First-principles data

compound; symmetry; functional; formation energy [eV per atom]
Ag2 Ba2 H2 Se1 Te1; P4mm; PET-MAD-S 1.6+D3(BJ) (machine-learned potential); -0.9